Simulation summary

Compound  Symmetry  System  Functional  Remark  Result
Ba2TiSnO6  P4/mmm  +5.4% shear strain between [001] and [110]  DFT (r2SCAN)  -  strain-induced change in total energy 14.21 meV/atom; shearing stress (τ) 6.271 GPa
In3B2Sb3P2  C2/m  -  DFT (r2SCAN)  doubtful: it includes the strain energy of another functional's geometry  formation energy 0.26 eV per atom